crystal, symmetry, case, functional, net spin moment [μB/atom]
EuSrTi2O6, I-42m, external pressure of 4 GPa, HSE06, 0.70